{"formula": "MnRuOs", "sg": "Amm2, #38", "xc": "PBE", "volumetric mass density [g/cm³]": 14.58, "energy above the lowest-energy combination of other phases [meV/atom]": 24, "cohesive energy per atom [eV/atom]": 6.35, "total density of states (TDOS) at EF [per eV per atom]": 0.91}
{"formula": "zabuyelite (Li₂CO₃)", "sg": "C2/c, #15", "measured": "density = 2.11 g/cm³ (273 K)", "xc": "r²SCAN+rVV10", "volumetric mass density [g/cm³]": 2.11, "cohesive energy per atom [eV/atom]": 5.29}